Calculated properties

1. amorphous indium-gallium oxide (1:2 In:Ga), In atom (bonded to 6 O; 3.39 Å from the defect) at an O vacancy holding one H (charge +1; as H on metal; the missing O was bonded to 1 In and 2 Ga; nearest metals Ga at 1.7 Å, In at 2.0 Å, Ga at 2.6 Å, Ga at 3.3 Å and In at 3.4 Å): HSE06 on r²SCAN geometries (remark: such values missed their lab check, which had only other elements; a learned potential made the glass) ¹¹⁵In quadrupolar coupling constant C_Q 242 MHz
2. Al7ScN8 (Cm), vanadium incorporated on the Sc sublattice, an ordered alloy: DFT (r2SCAN) V site-projected magnetic moment inside the PAW augmentation sphere, defect charge -1 2.31 μ_B
3. SiHCl3* → SiCl3* + H* on Ni-precovered, Si-terminated NiSi2(111) (15.6 Ni/nm²), 1.15 nm² cell: RPBE//rev-vdW-DF2 (remark: only an estimate, as no saddle converged; a reactant or product has no intact minimum) reverse reaction barrier with respect to separately adsorbed products 0.06 eV, Ea,app (from the gas-phase reactant) -0.49 eV, change in transition-state energy from the clean surface, with both energies relative to the gas -1.39 eV
4. InGaZnO4 in the amorphous state, reaction In-O + HCl → In-Cl + H-O of one molecule with one In-O bond, at one 2.2 Å bond picked as typical, with the attacked In bonded to 5 O, and the leaving O to 2 Zn and 2 In at angles of 103°, 104° and 105° to the bond: r²SCAN+rVV10 (remark: a learned potential made the glass; other bonds change too; the molecule falls apart with no barrier) change in zero-point energy on reaction (from the free molecule and the empty glass) 0.17 eV
5. the reaction Ir(acac)2* + O* → Ir(acac)* + CH3C(O)2CHC(CH3)O* on Ir(100), acac: acetylacetonate: optB88-vdW//rev-vdW-DF2 (remark: this method puts whole depositions too far uphill) ΔEr (each adsorbed species calculated separately) 0.06 eV
6. wurtzite GaN with Ca on 16.7% of the cation sites and Sn on 16.7% of the cation sites, stress-free, one quasi-random Ga32Ca8Sn8N48 cell, uniform polarization reversal through the layered hexagonal structure: HSE06 on r²SCAN+rVV10 geometries calculated bandgap energy (at the transition state) 1.56 eV
7. rhombohedral LaAlO3 (R-3c), interstitial H, net spin 1 μB at charge 0 and 0 μB at charge -1: HISS (remark: one charge is never the lowest (negative U); this method missed its lab check) (0/1-) charge transition level above the VBM 3.80 eV, (0/1-) charge transition level below the CBM 2.36 eV
8. OH-terminated α-cristobalite SiO2(101) with 4.9 OH nm⁻² as single silanols, reaction O-AlCl2* + N2H4 → O-AlCl(NHNH2)* + HCl (co-reactant's ligand exchange; following O-H* + AlCl3 → O-AlCl2* + HCl; the grafted Al is bonded to one O and one OH of the surface), 1.63 nm² cell: HSE06-D3(BJ)//r²SCAN+rVV10 with a ωB97M-V cluster correction (remark: r2SCAN+rVV10 missed its lab check on barriers; the products lie above the transition state; the saddle covers only part of the step) reaction barrier with respect to the adsorbed initial state 1.50 eV, E(TS) − E(separated reactants) 0.30 eV, overall barrier for reaction and desorption, taken as the largest uphill energy difference from any earlier to any later state 1.85 eV
9. gaseous SnH3, name: tin trihydride: binary-encounter-Bethe (BEB) theory on G0W0 levels//ωB97X-D3(BJ) (remark: this method missed its lab check) maximum total electron-impact ionization cross section 5.97 Å²
10. P21/c monoclinic phase of ZrO2 with Mg dopants on 6.25% of cation sites and Ta co-dopants on 12.5%, stress-free, one quasi-random Zr26Ta4Mg2O64 cell: r²SCAN+rVV10 (remark: not checked against measurements) Hill-averaged bulk modulus 169 GPa, modulus of rigidity (Hill average) 91 GPa
11. cleavage of the Si–C bond in SiF3-C(SiH3)3 (model cluster for SiC or SiCO) by aqueous F⁻, 3 further explicit waters, etchant at 1 mol/L, associative path: ωB97M-V/SMD//B3LYP-D4 (remark: this method missed its lab check) electronic energy of the post-reaction complex with respect to the separated reactants -173.3 kJ/mol
12. the reaction AlH3(N(CH3)3)* → AlH3* + N(CH3)3* on Al/Ir-terminated IrAl(110) precovered with 2.9 PF3 per nm², 1.02 nm² cell: RPBE//rev-vdW-DF2 (remark: a bond is so stretched that an adsorbate may be little more than its pieces; it may split as it lands; only an estimate, as no saddle converged) energy barrier for the surface reaction from the adsorbed initial state 0.94 eV
13. bare θ-TaN(0001), ending in Ta, surface Ta atom (bonded to 3 N, and to 2 O and C of the adsorbate; 0.1 Å above the adsorbate-free surface's top heavy atom) beside reacted HCOOH (split into CH2O (on Ta) and O (on Ta)), coverage 1.12 per nm²: r²SCAN on r²SCAN+rVV10 geometries (remark: the surface is metastable, as it has a lower form; other products may be lower) Bader charge on Ta in the ground state 1.42 e, QTAIM charge of Ta in the presence of the core hole, including the hole's charge 0.87 e
14. h-BN (P63/mmc), C on N's site next to Si on B's site, at the measured lattice, charge 0: DFT (r2SCAN) (remark: such values missed their lab check, which had only other elements) initial-state B 1s core-level binding-energy shift relative to the perfect crystal, averaged over 2 atoms 1.9 Å from the defect center -0.95 eV, initial-state B 1s core-level binding-energy shift relative to the perfect crystal, averaged over 2 atoms 2.7 Å from the defect center 0.25 eV, initial-state B 1s core-level binding-energy shift relative to the perfect crystal, averaged over 2 atoms 3.3 Å from the defect center 0.35 eV, initial-state B 1s core-level shift ΔEB with respect to the perfect crystal for the atom at 3.5 Å from the defect centre -0.12 eV
15. indium replacing one titanium atom 1.3 Å below the silicon-terminated (021) face of C49-TiSi2, axes a < c < b, In relaxes off the site: rev-vdW-DF2 (remark: this method missed its lab check on pure metals; the real surface would probably be partly covered by its own adatoms) substitution energy of In for Ti (In referenced to gas-phase InH3 minus 3/2 H2, Ti to solid Ti) 0.20 eV
16. gas-phase ion-pair formation e⁻ + CoFCl(tmeda) → CoCl(tmeda)⁺ + F⁻ + e⁻, tmeda: tetramethylethylenediamine: r²SCAN-D4//ωB97X-D3(BJ) (remark: not checked against measurements) thermochemical reaction threshold ΔE(0 K) 7.29 eV
17. sublimation Pb2(hmds)2(OiPr)2(s) → Pb2(hmds)2(OiPr)2(g), molecular crystal, space group P-1, 1 formula unit per primitive cell: rev-vdW-DF2 (remark: this method missed its lab check on differences between like compounds) zero-point energy difference (gas − solid) -1.3 kJ/mol
18. amorphous In-Ga-Zn oxide (In:Ga:Zn = 2:1:3), O atom (bonded to 3 In and 1 Ga; 3.67 Å from the defect) at interstitial H (charge +1; as a hydroxyl; nearest metals In at 2.5 Å, In at 2.6 Å, Ga at 2.6 Å, Zn at 2.7 Å and In at 2.7 Å): HSE06 on r²SCAN geometries (remark: such values missed their lab check; a learned potential made the glass) ¹⁷O QCC (C_Q) 3.57 MHz
19. amorphous Al2O3 with 7.2 OH groups/nm², surface Al atom (bonded to 5 O, and to O of the adsorbate; 1.8 Å below the adsorbate-free surface's top heavy atom) beside intact adsorbed 2,2,6,6-tetramethyl-3,5-heptanedione (enol), coverage 0.45 per nm²: HSE06 ΔSCF on r²SCAN+rVV10 geometries (remark: its lab check passed, but had no case like this; one small patch, and a learned potential made the glass; the surface is metastable, as it has a lower form) aluminum 2p3/2 core-electron binding energy shift (ΔCEBE) from the same level in the substrate 0.86 eV
20. amorphous In-Ga-Zn-O (In:Ga:Zn = 1:4:1), Ga atom (neighbours O at 1.86, 1.88, 1.94 and 2.17 Å; H at 1.64 Å; nearest metal Ga at 3.00 Å; 1.64 Å from the defect) at an O vacancy holding one H (charge -1; as H on metal; the missing O was bonded to 1 In and 2 Ga; nearest metals In at 1.8 Å, Ga at 1.8 Å, Ga at 2.4 Å, Ga at 3.2 Å and Ga at 3.3 Å): r²SCAN ΔSCF (remark: not checked against measurements; a learned potential made the glass; metals trap two of the electrons, and in HSE06 such forms are almost never as stable as charge +1; without the cell's charged background, about 0.2 eV higher per unit of positive charge) XPS chemical shift ΔEb of the Ga 2p level relative to its mean in the defect-free film -0.52 eV
21. amorphous indium-gallium oxide (2:1 In:Ga), In atom (bonded to 5 O; 3.55 Å from the defect) at an O vacancy holding one H (charge -1; as H on metal; the missing O was bonded to 2 In and 1 Ga; nearest metals Ga at 1.9 Å, In at 2.2 Å, In at 2.3 Å, In at 3.0 Å and In at 3.6 Å): LAK on r²SCAN geometries (remark: such values missed their lab check, which had only other elements; a learned potential made the glass; it may ionize in a larger cell; metals trap two of the electrons, and in HSE06 such forms are almost never as stable as charge +1; includes a lasting rearrangement of the glass) ¹¹⁵In quadrupolar coupling constant C_Q 245 MHz
22. (Ga, La)-codoped w-AlN with Ga on 16.7% and La on 16.7% of cation sites, stress-free, one quasi-random Al32Ga8La8N48 cell, uniform polarization reversal through the layered hexagonal structure: HSE06 on r²SCAN+rVV10 geometries (remark: not checked against measurements) ferroelectric switching barrier 339.5 meV per formula unit
23. hydroxyl-covered monoclinic HfO2(-111) with OH densities of 2.3 nm⁻² (terminal) and 2.3 nm⁻² (bridging), Ti atom (bonded to 4 O, and to O of the surface) of intact adsorbed Ti(OMe)4, coverage 0.76 per nm²: r²SCAN ΔSCF on r²SCAN+rVV10 geometries (remark: its lab check passed, but had no case like this; its calibration, in a metal, may not carry over; a bond of the surface opens; less sure, as electrons probably drifted into a level that the hole pulls down; less sure for a transition metal in a compound) Ti 2p3/2 binding energy (referenced to the vacuum level of the adsorbate-free surface, calibrated to one measured line) 463.25 eV
24. initially clean Si(111)-(2×2) adatom–rest-atom surface after adsorption of 10.4 Br atoms per nm², removal of one surface atom as SiBr4(g), 1.53 nm² cell: r²SCAN+rVV10 (remark: not checked against measurements; a rebuilt layer, which a real surface needn't reach; an upper bound) lowest removal energy found among the sites, with any ligands supplied by the surface 0.57 eV